Simulation summary

Calculations on AuIrSe2 in No. 166 with hybrid DFT (HSE06) yield a lattice parameter along the a axis of 3.761 Å, a c-axis lattice parameter of 21.79 Å, a crystal density of 10.21 g/cc and a nearest-neighbor distance averaged over all atoms of 2.439 Å. Calculations on ZnSnSb2 (zinc tin antimonide) in No. 122 ((001)-plane biaxial strain: +3.6%, cell clamped out of plane) with DFT (LDA) yield a lowest optical phonon frequency at Γ (imaginary shown as negative) of 52.07 cm-1.